silver aluminum bismuth selenide (AgAl₃Bi₂Se₂) (No. 115), at a pressure of 3 GPa | GGA-PBEsol | computed Eg 0.00 eV
yttrium scandium oxide (Y₃ScO₆) (No. 148), +2.25% biaxial (101̄0) strain at constant perpendicular cell length | r²SCAN | computed Eg 4.90 eV
Ta-Cr compound TaCr₈ (No. 139) | r²SCAN | computed Eg 0.00 eV
L12 Ni₃Si, -1% (110) biaxial strain | r²SCAN | computed Eg 0.00 eV; vs measured: unstrained Ni3Si (Pm-3m): band gap 0 eV (metallic, no gap)
Ca₆SO₂I₆ (No. 162) | DD-RSH-CAM | computed Eg 4.24 eV
Hf-Fe-Zr compound HfFe₄Zr (No. 216), -1% uniaxial deformation along [001] | HSE | computed Eg 0.00 eV
C₁₄H₁₄N₄Se₆ (No. 2) | HSE03 | computed Eg 0.00 eV
Ag-Cd-Ga compound Ag₆CdGa (No. 123), using the Ag₆ZnGa cell parameters | HISS | computed Eg 0.00 eV
Mn3Ge (Pm-3m), -1.5% uniaxial strain along [001] | r²SCAN | computed Eg 0.00 eV; vs measured: unstrained Mn3Ge (phase not stated): band gap 0 eV (a metal, no gap)
Ba3NiO4 (R-3c), +1% biaxial strain in the (0001) plane | HSE | computed Eg 3.44 eV
NaSnF₂Br (No. 11) | HSE | computed Eg 4.21 eV
niobium selenide (Nb₂Se₅) (No. 59) | DFT-LDA | computed Eg 0.23 eV